Computed values

Q: What does r²SCAN give for Ni3Sn2Sb2 [C2/m, No. 12] (ε_[001] = +3%, uniaxial)?
A: The electronic density of states near the Fermi level (within about 0.2 eV) is 0.400 states/eV per atom, the strain energy per atom is 5.085 meV atom⁻¹ and the uniaxial normal stress (compression negative) is 2.858 GPa.